Calculated properties

* HfZrO4 [Pc], F on O's site next to Sc on Hf's site, polar orthorhombic phase, Hf and Zr in alternate (001) planes, charge -1, spin 1/2, on the O site with 2 Hf and 1 Zr at a mean 2.11 Å, about C1 symmetry: PBEsol on HSE06 geometries total fluorine spin population 0.01 electrons, total hafnium spin population 0.14 electrons, total oxygen spin population 0.30 electrons, total scandium spin population 0.00 electrons, total zirconium spin population 0.54 electrons